wurtzite AlN with Ca on 16.7% of the cation sites and Ti on 16.7% of the cation sites, stress-free, one quasi-random Al32Ca8Ti8N48 cell; r2SCAN meta-GGA (remark: the same calculation in r2SCAN+rVV10 missed its lab check); electromechanical coupling kt²: 6.3 %
wurtzite-type AlN substituted with magnesium on 18.8% of the cation sites and compensating nitrogen vacancies on 6.25% of the nitrogen sites, fully relaxed, single Al39Mg9N45 SQS; DFT (PBEsol) (remark: the same calculation in r2SCAN+rVV10 missed its lab check); electromechanical coupling kt²: 15.5 %
Y-substituted wurtzite AlN (16.7% cation-site substitution), (0001) film, equibiaxial strain -1%, one SQS realization, cell contents Al40Y8N48; r²SCAN+rVV10 (remark: this method missed its lab check); electromechanical coupling kt²: 7.7 %
wurtzite AlN with Mg on 8.33% of the cation sites and Ti on 8.33% of the cation sites, (0001) film at 0% biaxial strain, one quasi-random Al40Mg4Ti4N48 cell; DFT-LDA (remark: the same calculation in r2SCAN+rVV10 missed its lab check); electromechanical coupling kt²: 11.9 %
wurtzite GaN with Ca on 8.33% of the cation sites and Sn on 8.33% of the cation sites, stress-free, one quasi-random Ga40Ca4Sn4N48 cell; DFT-LDA (remark: not checked against measurements); electromechanical coupling kt²: 3.1 %
Lu-substituted wurtzite GaN (33.3% cation-site substitution), (0001) film, equibiaxial strain +3%, one SQS realization, cell contents Ga32Lu16N48; r2SCAN meta-GGA (remark: not checked against measurements); electromechanical coupling kt²: 19.0 %
lithium- and scandium-codoped wurtzite ZnO, with 16.7% and 16.7% of cation sites occupied, respectively, fully relaxed, single Zn32Li8Sc8O48 SQS; DFT (PBEsol) (remark: not checked against measurements); electromechanical coupling kt²: 26.2 %
wurtzite AlN with In on 8.33% of the cation sites, (0001) film at 0% biaxial strain, one quasi-random Al44In4N48 cell; r2SCAN meta-GGA (remark: the same calculation in r2SCAN+rVV10 missed its lab check); electromechanical coupling kt²: 5.9 %
magnesium- and zirconium-codoped wurtzite AlN, with 12.5% and 12.5% of cation sites occupied, respectively, fully relaxed, single Al36Mg6Zr6N48 SQS; r2SCAN meta-GGA (remark: the same calculation in r2SCAN+rVV10 missed its lab check); electromechanical coupling kt²: 16.6 %
Al-substituted wurtzite Ga0.75Sc0.25N (33.3% cation-site substitution), fully relaxed, single Ga20Al16Sc12N48 SQS; r2SCAN meta-GGA (remark: not checked against measurements); electromechanical coupling kt²: 9.6 %
calcium- and silicon-codoped wurtzite GaN, with 12.5% and 12.5% of cation sites occupied, respectively, fully relaxed, single Ga36Ca6Si6N48 SQS; DFT-LDA (remark: not checked against measurements); electromechanical coupling kt²: 2.6 %
Lu-substituted wurtzite AlN (8.33% cation-site substitution), (0001) film, equibiaxial strain -3%, one SQS realization, cell contents Al44Lu4N48; DFT-LDA (remark: the same calculation in r2SCAN+rVV10 missed its lab check); electromechanical coupling kt²: 3.9 %
Nd-substituted wurtzite AlN (8.33% cation-site substitution), fully relaxed, single Al44Nd4N48 SQS; DFT-LDA (remark: the same calculation in r2SCAN+rVV10 missed its lab check); electromechanical coupling kt²: 8.2 %
hexagonal wurtzite Zn0.67Mg0.33O with 4.17% oxygen deficiency in the form of uncompensated vacancies, fully relaxed, single Zn32Mg16O46 SQS; r2SCAN meta-GGA (remark: not checked against measurements); electromechanical coupling kt²: 11.3 %
wurtzite AlN with Ca on 16.7% of the cation sites and Hf on 16.7% of the cation sites, (0001) film at 0% biaxial strain, one quasi-random Al32Ca8Hf8N48 cell; DFT (PBEsol) (remark: the same calculation in r2SCAN+rVV10 missed its lab check); electromechanical coupling kt²: 12.5 %
Y-substituted wurtzite GaN (33.3% cation-site substitution), (0001) film, equibiaxial strain -1%, one SQS realization, cell contents Ga32Y16N48; r²SCAN+rVV10 (remark: not checked against measurements); electromechanical coupling kt²: 8.5 %